Computed values

Crystal, Space group, System, Method, Remark, V/N [Å³ per atom]
Sr₄Sc₄In₃Ga, I4mm, under uniaxial strain of +2% in the [110] direction, HISS, -, 32.1
Ni₈Sn, I4/mmm, (001) in-plane biaxial strain of +1.5%, DFT (PBEsol), -, 11.4
ZnGa₂SnN₄, I4̄, -, r2SCAN meta-GGA, -, 12.4
ordered Cu₃Se₁.₅S₀.₅, R3, -, r2SCAN meta-GGA, -, 16.4
TaIrCu, Cmcm, -, DFT (PBEsol), -, 14.9
CaZnBi, I4/mmm, -, PET-OMAD-S (machine-learned potential), -, 25.2
Cd₃Te₂Cl₂, I2₁3, -, mBEEF, -, 32.0
La₃LuAg₄O₄, I4mm, -, DFT (PBEsol), -, 19.6
FrMnBr₃, P6₃/mmc, -, r2SCAN+rVV10, not the ground state, 32.6
ScZr₂Mg, I4̄m2, -, optPBE-vdW, -, 22.7
La₃P₂, C2/m, -, HSE06 hybrid DFT, -, 32.1
cadmium hafnate, R3̄, (101̄0) in-plane biaxial strain of +0.8%, PET-OMAD-S (machine-learned potential), -, 13.1